Simulation summary

Formula  Symmetry  Method  Remark  Result  measured
tetragonal Ag2 Ca3 Ga1  P4/mmm, #123  MACE-MPA-0 (machine-learned potential)  -  shear modulus (Hill average) 20.80 GPa; Young's modulus (Hill average) 51.69 GPa; elastic constant C11 56.50 GPa; elastic constant C12 20.93 GPa; elastic constant C13 23.64 GPa; elastic constant C33 51.82 GPa  -
orthorhombic Mo1 Nb2 Ta1  Pmmm, #47  PET-OMAD-S (machine-learned potential)  -  shear modulus (Hill average) 33.18 GPa; Young's modulus (Hill average) 93.69 GPa; Poisson's ratio (Hill average) 0.412; longitudinal speed of sound in a polycrystal 4.413 km/s; transverse speed of sound in a polycrystal 1.709 km/s; elastic Debye temperature 224.8 K  -
rhombohedral Ca3 O9 Sc4  R-3, #148  MACE-MPA-0 (machine-learned potential)  -  shear modulus (Hill average) 64.30 GPa; Young's modulus (Hill average) 165.6 GPa; elastic constant C11 227.4 GPa; elastic constant C12 93.69 GPa; elastic constant C13 60.05 GPa; elastic constant C33 290.9 GPa  -
trigonal Ca1 Ge1 H1 In1  P3m1, #156  SevenNet-l3i5 (machine-learned potential)  doubtful: it relaxed to a cell whose proportions differ from the given one's by over 8%  shear modulus (Hill average) 13.50 GPa; Young's modulus (Hill average) 36.56 GPa; elastic constant C11 74.98 GPa; elastic constant C12 35.66 GPa; elastic constant C13 30.06 GPa; elastic constant C33 47.31 GPa  -
tetragonal Ag2 Cd1 S4 Zr1  I-42m, #121  PET-MAD-S 1.6+D3(BJ) (machine-learned potential)  -  shear modulus (Hill average) 8.56 GPa; Young's modulus (Hill average) 24.52 GPa; elastic constant C11 69.86 GPa; elastic constant C12 60.34 GPa; elastic constant C13 55.29 GPa; elastic constant C33 68.02 GPa  -
orthorhombic InSe (indium(II) selenide)  Pnnm, #58  PET-OMAD-S (machine-learned potential)  -  shear modulus (Hill average) 17.47 GPa; Young's modulus (Hill average) 43.90 GPa; Poisson's ratio (Hill average) 0.257; longitudinal speed of sound in a polycrystal 2.913 km/s; transverse speed of sound in a polycrystal 1.667 km/s; elastic Debye temperature 187.1 K  InSe (hexagonal): Debye temperature = 190 K
MgCu2SnSSe3  Cm  DFT-PBEsol  -  shear modulus (Hill average) 21.33 GPa; Young's modulus (Hill average) 57.55 GPa; Poisson's ratio (Hill average) 0.349; longitudinal speed of sound in a polycrystal 4.321 km/s; transverse speed of sound in a polycrystal 2.080 km/s; elastic Debye temperature 245.9 K  -
tetragonal Mg1 Ni1 O2  I41/amd, #141  rigid-ion Morse (force field)  not the ground state  shear modulus (Hill average) 108.8 GPa; Young's modulus (Hill average) 271.9 GPa; elastic constant C11 321.7 GPa; elastic constant C12 111.1 GPa; elastic constant C13 111.0 GPa; elastic constant C33 322.8 GPa  -
tetragonal Bi1 Li1 O6 Ti2  P4mm, #99  vdW-DF3-opt1  doubtful: the cell is unstable against strain in DFT  shear modulus (Hill average) 18.35 GPa; Young's modulus (Hill average) 51.02 GPa; elastic constant C11 240.9 GPa; elastic constant C12 43.65 GPa; elastic constant C13 69.58 GPa; elastic constant C33 56.75 GPa  -
monoclinic In1 K1 S1  P21/m, #11  PET-OMat-S+D3(BJ) (machine-learned potential)  -  shear modulus (Hill average) 9.37 GPa; Young's modulus (Hill average) 23.61 GPa; Poisson's ratio (Hill average) 0.260; longitudinal speed of sound in a polycrystal 2.882 km/s; transverse speed of sound in a polycrystal 1.640 km/s; elastic Debye temperature 175.5 K  -
rhombohedral Ba3 Si8 Sr1  R32, #155  DFT-r2SCAN  -  shear modulus (Hill average) 38.67 GPa; Young's modulus (Hill average) 95.06 GPa; highest zone-centre vibration of the computed cell 373.1 cm⁻¹; energy of mixing from BaSi2 and SrSi2 in the P4332 structure 1.340 meV/atom; Poisson's ratio (Hill average) 0.229; longitudinal speed of sound in a polycrystal 5.232 km/s  -
monoclinic Ag1 Cd1 Cs1 O2  C2/m, #12  MACE-MPA-0 (machine-learned potential)  -  shear modulus (Hill average) 5.91 GPa; Young's modulus (Hill average) 16.40 GPa; Poisson's ratio (Hill average) 0.387; longitudinal speed of sound in a polycrystal 2.399 km/s; transverse speed of sound in a polycrystal 1.030 km/s; elastic Debye temperature 121.9 K  -